DFT results

Within HSE06 hybrid DFT, N on O's site in amorphous In-Zn oxide (In:Zn = 1:3) (at an O site originally bonded to Zn at 2.02 Å, In at 2.11 Å, In at 2.11 Å, In at 2.45 Å) (remark: a learned potential made the glass; not checked against measurements, and a related check on crystals missed; a single hole may be bound too weakly; one site in one model) is found to have an effective correlation energy U_eff of 0.22 eV. Within HISS, oxygen interstitial close to the amorphous HfO2/amorphous InGaZnO4 interface (1.4 Å into the amorphous InGaZnO4 from interface 1, bonded to 1 O at charge +2, bonded to 1 Ga + 3 Zn at charge -2) (remark: one site in one model; includes a wider rearrangement of the stack; the defect moves or rebonds away from this site; not converged with the cell's size; the same calculation in HSE06 missed its lab check) is found to have a spacing of the (q/q−1) and (q+1/q) charge transition levels, U_eff = ε(q/q−1) − ε(q+1/q), at q = +1 of -1.13 eV. Within r2SCAN meta-GGA, N_O in amorphous In-Ga-Zn-O (In:Ga:Zn = 1:2:1) (at an O site originally bonded to Ga at 1.84 Å, Ga at 1.93 Å, In at 2.10 Å, Zn at 2.30 Å) (remark: a learned potential made the glass; not checked against measurements, and a related check on crystals missed; a single hole may be bound too weakly; one site in one model) is found to have an effective correlation energy U_eff of -0.79 eV. Within HSE06 hybrid DFT, N on O's site in amorphous In-Ga-Zn oxide (In:Ga:Zn = 2:1:3) (at an O site originally bonded to Zn at 1.94 Å, Zn at 1.97 Å, In at 2.12 Å, In at 2.27 Å) (remark: a learned potential made the glass; not checked against measurements, and a related check on crystals missed; a single hole may be bound too weakly; one site in one model) is found to have an effective correlation energy U_eff of -0.05 eV. V_O defect in the interface region of Al2O3 on Al0.25Ga0.75N(0001) (1.1 Å into the amorphous Al2O3 from interface 2, the N face, (000-1), of Al0.25Ga0.75N against Al2O3, at a site bonded to 3 Al) was studied in HSE06 hybrid DFT (remark: one site in one model; the defect moves or rebonds away from this site; this method missed its lab check), where its spacing of the (q/q−1) and (q+1/q) charge transition levels, U_eff = ε(q/q−1) − ε(q+1/q), at q = 0 equals 2.47 eV. H interstitial near the m-HfO2(001)/a-SiO2 interface (0.5 Å into the amorphous SiO2 from interface 2, bonded to 1 O at charge +1, bonded to 2 Hf at charge -1) was studied in HISS (remark: one site in one model; the H stays a proton, with its electrons on the stack's own atoms; the same calculation in HSE06 missed its lab check), where its spacing of the (q/q−1) and (q+1/q) charge transition levels, U_eff = ε(q/q−1) − ε(q+1/q), at q = 0 equals -1.74 eV. interstitial C near the interface of SiO2 on the polar faces of 4H-SiC (1.0 Å into the amorphous SiO2 from interface 1, the Si face, (0001), of 4H-SiC against SiO2, bonded to 1 H + 1 O + 1 Si at charge +2, bonded to 1 O + 3 Si at charge -2) was studied in r2SCAN meta-GGA (remark: one site in one model; the defect moves or rebonds away from this site; the same calculation in HSE06 missed its lab check), where its spacing of the (q/q−1) and (q+1/q) charge transition levels, U_eff = ε(q/q−1) − ε(q+1/q), at q = +1 equals -0.58 eV. O vacancy near the amorphous HfO2/amorphous Al2O3 interface (4.2 Å into the amorphous Al2O3 from interface 2, at a site bonded to 3 Al) was studied in r2SCAN meta-GGA (remark: one site in one model; a nearby site is lower; a lower state of another sort isn't counted; a lower structure may be missing; the same calculation in HSE06 missed its lab check), where its spacing of the (q/q−1) and (q+1/q) charge transition levels, U_eff = ε(q/q−1) − ε(q+1/q), at q = +1 equals -1.00 eV. Within HSE06 (relaxed in HSE06), the self-trapped-hole peroxide state (q = +2) in low-density amorphous InGaZnO4 (ρ = 5.53 g/cm³) (on atoms within a few Å of an O site at the top of the valence band, originally bonded to Ga at 1.82 Å, Zn at 2.03 Å, In at 2.05 Å) (remark: a learned potential made the glass; not checked against measurements, and a related check on crystals missed; one site in one model) is found to have an effective correlation energy U_eff of -1.67 eV. an interstitial O2 molecule in amorphous In-Ga-Zn oxide (In:Ga:Zn = 3:1:2) (at a site beside a void where it rests at charge 0 as a triplet O2 molecule, with O bonded to In at 2.64 Å, and O bonded to In at 2.53 Å, In at 2.59 Å) was studied in HSE06 hybrid DFT (remark: a learned potential made the glass; not checked against measurements, and a related check on crystals missed; one site in one model), where its effective correlation energy U_eff equals 0.14 eV. V_O near the interface of SiO2 and Si3N4, with SiO2 on top (0.2 Å into the amorphous Si3N4 from interface 1, at a site bonded to 2 Si) was studied in TASK (remark: one site in one model; the carrier is trapped on other atoms nearby; the defect moves or rebonds away from this site; the same calculation in HSE06 missed its lab check), where its spacing of the (q/q−1) and (q+1/q) charge transition levels, U_eff = ε(q/q−1) − ε(q+1/q), at q = 0 equals 4.21 eV. Within HISS, V_O near the interfaces of a HfO2/SiO2 bilayer on Si(001) (0.9 Å into the amorphous SiO2 from interface 4, the lower (001) face of Si against SiO2, at a site bonded to 2 Si) (remark: one site in one model; not converged with the cell's size; the same calculation in HSE06 missed its lab check) is found to have a spacing of the (q/q−1) and (q+1/q) charge transition levels, U_eff = ε(q/q−1) − ε(q+1/q), at q = +1 of -0.98 eV. Within TASK, an O vacancy near the interface of Al2O3 on 4H-SiC(0001) (1.8 Å into the amorphous Al2O3 from interface 2, the C face, (000-1), of 4H-SiC against Al2O3, at a site bonded to 3 Al) (remark: one site in one model; the same calculation in HSE06 missed its lab check) is found to have a spacing of the (q/q−1) and (q+1/q) charge transition levels, U_eff = ε(q/q−1) − ε(q+1/q), at q = 0 of 1.74 eV. Within HISS, N_O in amorphous In-Ga-Zn-O (In:Ga:Zn = 2:1:2) (at an O site originally bonded to Ga at 1.80 Å, Zn at 1.96 Å, In at 2.10 Å) (remark: a learned potential made the glass; not checked against measurements, and a related check on crystals missed; a single hole may be bound too weakly; one site in one model) is found to have an effective correlation energy U_eff of 1.09 eV. an As dangling bond (backed by three Ga) near the interface of HfO2 on GaAs(110) (1.1 Å into the GaAs from interface 2, the lower (110) face of GaAs against HfO2) was studied in HSE06 hybrid DFT (remark: one site in one model; this method failed its lab check on Si and SiC), where its spacing of the (q/q−1) and (q+1/q) charge transition levels, U_eff = ε(q/q−1) − ε(q+1/q), at q = 0 equals 0.72 eV. nitrogen substituting for oxygen in amorphous In2O3 (at an O site originally bonded to In at 2.12 Å, In at 2.12 Å, In at 2.18 Å, In at 2.25 Å) was studied in DD-PBE0 (remark: a learned potential made the glass; not checked against measurements, and a related check on crystals missed; a single hole may be bound too weakly; one site in one model), where its effective correlation energy U_eff equals -0.77 eV.